{"formula": "SnInSe", "sg": "R-3m, rhombohedral", "xc": "r2SCAN+rVV10", "ΔH_f [eV/atom]": -0.4}
{"formula": "ZrCuTlSe3", "sg": "Cmcm, orthorhombic", "case": "temperature: 300", "xc": "r2SCAN", "four-phonon scattering rate of heat-carrying phonons normalized to their total rate at 300 K (Boltzmann equation, r2SCAN functional) [%]": 20, "MFP below which phonons contribute 50% of κ_lat at 300 K (r²SCAN, BTE) [nm]": 3.2}
{"formula": "YGe2Br4F3", "sg": "P-6m2", "xc": "r2SCAN+rVV10", "computed E_g [eV]": 0.0}
{"formula": "BeAs2O6", "sg": "C2", "xc": "r2SCAN", "ΔH_f [eV/atom]": -1.6}
{"formula": "HfNI", "sg": "R-3m", "xc": "a calculation of effective masses (r2SCAN on HSE06+D3's structure, without spin-orbit coupling)", "hole effective mass in the lightest direction [m₀]": 0.46, "m_h* along the heaviest direction [m₀]": 2.23, "vertical energy spacing from the valence band edge to the next band below [eV]": 0.00, "minimum energy separation to the next conduction band for states near the CBM [eV]": 1.29, "smallest separation ΔE_min to the next band for near-edge hole states [eV]": 0.00}
{"formula": "jadeite (AlNaSi2O6)", "xc": "HSE06", "computed lowest direct bandgap [eV]": 7.43}
{"formula": "NaBi2InS4", "sg": "Imma", "xc": "r2SCAN+rVV10", "crystal density [g/cm³]": 5.80, "energy relative to competing phases [meV atom⁻¹]": 106, "E_coh [eV/atom]": 3.29, "N(E_F) [per eV per atom]": 0.02}
{"formula": "filled skutterudite Pt4LaGe12", "xc": "r2SCAN", "computed E_g [eV]": 0.0, "experiment": "band gap = 0 eV (a metal, no gap)"}
{"formula": "LaLi2Sb", "sg": "Fm-3m, cubic", "xc": "PBE", "crystal density [g/cm³]": 5.39, "energy relative to competing phases [meV atom⁻¹]": 150, "E_coh [eV/atom]": 3.06, "N(E_F) [per eV per atom]": 0.48}
{"formula": "Sr2GeSiC6", "sg": "P-6m2, hexagonal", "xc": "r2SCAN, for the best-conducting or the mean polarisation", "lowest plasmon resonance energy (max-conductivity or avg. polarization) [eV]": 8.26}
{"formula": "YSbTe", "sg": "P4/nmm, tetragonal", "xc": "r2SCAN", "net magnetization [μB per atom]": 0.0}
{"formula": "Be4CaKAs4", "sg": "Cmmm, orthorhombic", "xc": "r2SCAN", "V/N [Å3/atom]": 18}
{"formula": "AlBaSi", "sg": "P-6m2, hexagonal", "xc": "r2SCAN", "flat-surface solar absorptance [%]": 61, "−ε_1/ε_2 at 532 nm": 0.00, "reflectance (532 nm) [%]": 36, "T_vis (daylight, 10 nm thick film) [%]": 38, "reflectivity difference ΔR between polarisations at λ = 532 nm [points]": 12}
{"formula": "perovskite-type RbNbO3", "sg": "Amm2", "xc": "PBEsol", "crystal density [g/cm³]": 5.59}
{"formula": "I-WCu2S4", "xc": "r2SCAN+rVV10", "static dielectric constant ε_0": 7}
{"formula": "SnTl2Cl6", "sg": "Fm-3m, cubic", "xc": "r2SCAN+rVV10", "net magnetization [μB per atom]": 0.0}